{"compound": "orthorhombic KAuO2", "space_group": "Pmmm", "system": "temperature: 300", "method": "r2SCAN", "κ_L along c at 300 K (r2SCAN-BTE) [W m-1 K-1]": 29.37}
{"compound": "rhombohedral Mn6TeO12", "space_group": "R-3", "system": "temperature: 300", "method": "r2SCAN", "remark": "without scattering by spins", "r2SCAN-BTE phonon thermal conductivity at 300 K, maximised over all directions [W m-1 K-1]": 6.43, "lattice contribution to the thermal conductivity at 300 K (directional average, single isotope per element, r2SCAN + BTE) [W m-1 K-1]": 5.60, "lattice contribution to the thermal conductivity along a at 300 K (Boltzmann transport, r2SCAN functional) [W m-1 K-1]": 6.43, "r2SCAN lattice thermal conductivity κ_L in the b direction at 300 K from the phonon Boltzmann equation [W m-1 K-1]": 6.43, "κ_L along c at 300 K (r2SCAN-BTE) [W m-1 K-1]": 3.91}
{"compound": "(010)-oriented monoclinic RbBiMo2O8 surface", "space_group": "P2_1/c", "system": "another cut", "method": "r2SCAN", "E_surf [J/m²]": 0.32}
{"compound": "AgCu3O2", "space_group": "I4132", "method": "r²SCAN+U", "cell volume per atom [Å³/atom]": 14.2}
{"compound": "ZnSc6N4", "space_group": "I4/mmm", "method": "r2SCAN", "net magnetization [μB per atom]": 0.00}
{"compound": "orthorhombic Mg3WN4", "space_group": "Pmn2_1", "method": "r²SCAN, of the electrons alone, at long wavelengths", "double refraction": 0.078, "refractive index": 2.137}
{"compound": "In4Sn2RuSi2O9", "space_group": "I4/mmm", "method": "r²SCANh", "E_f [eV atom⁻¹]": -1.88}
{"compound": "rhombohedral TlNdTe2", "space_group": "R-3m", "method": "r²SCAN+rVV10", "density [g cm⁻³]": 6.99, "formation energy with respect to competing phases [meV/atom]": -29, "measured": "density 6.9 g/cm³ (α-NaFeO2 type, X-ray density)"}
{"compound": "monoclinic CsGa3S5", "space_group": "P2_1/c", "method": "HSE06", "computed lowest direct bandgap [eV]": 4.01}
{"compound": "hexagonal GdFeO3", "space_group": "P6_3cm", "method": "r²SCAN+U, with HSE06's ε∞", "static ε_r": 15.4}
{"compound": "rhombohedral Ba3ZrSnO6", "space_group": "R-3", "method": "r2SCAN", "cell volume per atom [Å³/atom]": 18.0}
{"compound": "trigonal ordered Ga0.5Al0.5SiAs", "space_group": "P3m1", "system": "temperature: 300", "method": "Boltzmann equation in r²SCAN", "avg. lattice thermal conductivity (LTC) at 300 K with the r2SCAN meta-GGA [W m-1 K-1]": 46.2, "lowest principal lattice thermal conductivity at 300 K from the phonon Boltzmann equation with r2SCAN force constants [W m-1 K-1]": 34.24, "lattice thermal conductivity anisotropy ratio κ_max/κ_min at 300 K (BTE, r2SCAN)": 1.52, "average relative linewidth ⟨Γ/ω⟩ at 300 K from the r2SCAN phonon Boltzmann equation [%]": 0.33, "fraction of the phonon thermal conductivity carried by interband tunneling at 300 K (r2SCAN BTE) [%]": 0.29}
{"compound": "TiWRe2", "space_group": "R-3m", "system": "(10-11) surface", "method": "r2SCAN", "electron work function [eV]": 3.80}
{"compound": "orthorhombic ordered SnTe0.2S0.8", "space_group": "Cmc2_1", "method": "r2SCAN", "cell volume per atom [Å³/atom]": 27.8}
{"compound": "tetragonal Bi2OS2", "space_group": "P4/nmm", "method": "HSE06+D3", "E_f [eV atom⁻¹]": -0.71}
{"compound": "LiPr2FeO6", "space_group": "P21/c", "system": "gap: own, wavelength: 633, thickness: 200", "method": "r²SCAN with independent particles and r²SCAN's gap, where absorption reaches 1 per μm", "remark": "by direct transitions alone, 0.13 eV above the indirect gap", "threshold energy hν for an absorption coefficient of 1 per micron [eV]": 1.64}
{"compound": "LiAl2NbN4", "space_group": "P21", "system": "(101) surface", "method": "r2SCAN", "E_surf [J/m²]": 1.75}
{"compound": "cubic CoGa2", "space_group": "Fm-3m", "method": "r2SCAN", "density [g cm⁻³]": 7.49, "formation energy with respect to competing phases [meV/atom]": 137, "E_coh [eV atom⁻¹]": 3.54, "total density of states (TDOS) at E_F [per eV per atom]": 0.64}
{"compound": "rhombohedral YZrCoNiSb2", "space_group": "R3m", "method": "r2SCAN", "E_f [eV atom⁻¹]": -0.85}
{"compound": "rhombohedral BaLa2Si2O8", "space_group": "R-3", "method": "r2SCAN", "density [g cm⁻³]": 5.68, "E_coh [eV atom⁻¹]": 6.65}
{"compound": "trigonal Y7In2CN4", "space_group": "P-3m1", "method": "r2SCAN", "bulk modulus B [GPa]": 106}
{"compound": "orthorhombic Pb2HfO4", "space_group": "Pbam", "method": "B3LYP", "E_f [eV atom⁻¹]": -2.25}
{"compound": "trigonal GaSiAsSe", "space_group": "P-3m1", "method": "PBEsol, with HSE06's band energies", "hole weighted mobility μ_w (mobility × DOS mass^(3/2)) [cm²/(V s)]": 93, "basal-plane hole mobility [cm²/(V s)]": 140}
{"compound": "K2MgTe2", "space_group": "Cmc21", "method": "r²SCAN+rVV10", "lowest zone-center optical phonon frequency [1/cm]": 48, "ω_max(Γ) with LO–TO splitting [1/cm]": 257, "mean polar phonon frequency [1/cm]": 131}
{"compound": "rhombohedral Sb2TeS2", "space_group": "R3m", "method": "r²SCAN+rVV10", "cell volume per atom [Å³/atom]": 26.9}
{"compound": "orthorhombic MgV2Pt3Ge3", "space_group": "Imm2", "method": "SCAN", "net magnetization [μB per atom]": 0.00}
{"compound": "cubic RaHfO3", "space_group": "Pm-3m", "method": "HSE06", "E_f [eV atom⁻¹]": -3.36}
{"compound": "monoclinic ordered Au3Sn3.5Si1.5P6", "space_group": "C2", "method": "r²SCAN+rVV10", "rigidity modulus [GPa]": 36, "modulus of elasticity [GPa]": 95}
{"compound": "Mg3ZnO4", "space_group": "Pm-3m", "method": "HSE06", "cell volume per atom [Å³/atom]": 9.4}
{"compound": "Rh3Sn2Bi", "space_group": "P-62m", "method": "r2SCAN", "line resistivity at 8 nm linewidth and 300 K (square cross-section, r2SCAN) [uOhm cm]": 11.3}
{"compound": "TaO(AsO4)", "space_group": "Cc", "method": "r2SCAN", "maximum thickness-extensional electromechanical coupling k_t² [%]": 32.6, "largest d_33 over all crystal orientations [pC/N]": 40.9, "maximum longitudinal piezoelectric constant e_33 [C m⁻²]": 7.72, "max. clamped-film piezoelectric constant e31,f [C m⁻²]": 3.50, "maximum piezoelectric voltage constant g_33 [mV m/N]": 45.3, "(e31,f²/ε)_max [GPa]": 18.5}
{"compound": "rhombohedral Sc6ZrN7", "space_group": "R-3m", "method": "r2SCAN", "computed electronic band gap [eV]": 0.00}